First-principles data

SiB₄As₃ (space group P4̄3m) by r2SCAN, with independent particles -> k (film, λ = 193 nm) 3.61, film RI at 193 nm 2.71, absorber thickness for OD = 3 at λ = 193 nm 28 nm
ZnGe2Cl6 (space group P-31m) by r2SCAN with the gap of HSE06, with independent particles -> k (film, λ = 193 nm) 1.18, film RI at 193 nm 2.27
PdMg₂O₄ (space group Cmmm) by r2SCAN with the gap of HSE06, with independent particles -> k (film, λ = 193 nm) 1.84, film RI at 193 nm 1.72
MnNi₂S₃ (space group P6₃/mmc) by r2SCAN with the gap of HSE06, with independent particles -> k (film, λ = 193 nm) 1.33, film RI at 193 nm 2.20
SnAu₂Sc (space group Fm3̄m) by r2SCAN, with independent particles -> k (film, λ = 193 nm) 2.14, film RI at 193 nm 1.49, absorber thickness for OD = 3 at λ = 193 nm 51 nm
Os₂Re₂BaB₄ (space group P4̄) by r2SCAN, with independent particles -> k (film, λ = 193 nm) 1.91, film RI at 193 nm 1.85, absorber thickness for OD = 3 at λ = 193 nm 56 nm
AlYB₄ (space group Pbam) by r2SCAN+rVV10, with independent particles -> k (film, λ = 193 nm) 2.11, film RI at 193 nm 2.13, absorber thickness for OD = 3 at λ = 193 nm 50 nm
wolframite-type NbGaO₄ by r2SCAN with the gap of HSE06, with independent particles -> k (film, λ = 193 nm) 1.45, film RI at 193 nm 2.53
HgIn2S4 (space group I-4) by r2SCAN+rVV10 with the gap of HSE06, with independent particles -> k (film, λ = 193 nm) 1.51, film RI at 193 nm 2.66
BiLa₉P₆S₂ (space group P3̄m1) by r2SCAN, with independent particles -> k (film, λ = 193 nm) 1.98, film RI at 193 nm 1.98, absorber thickness for OD = 3 at λ = 193 nm 53 nm
NbSnS₂ (space group P6₃/mmc) by r2SCAN+rVV10, with independent particles -> k (film, λ = 193 nm) 2.26, film RI at 193 nm 1.68, absorber thickness for OD = 3 at λ = 193 nm 48 nm
NiErSrH₅ (space group P2₁/m) by r2SCAN with the gap of HSE06, with independent particles -> k (film, λ = 193 nm) 1.17, film RI at 193 nm 2.25